Simulation summary

Calculations on MgV2O4 [I41/a] (bands: r2scan, kelvin: 600) with r2SCAN+DMFT on the frontier bands at 600 K yield an instantaneous local moment along one axis by DMFT on the frontier bands of 1.99 μB.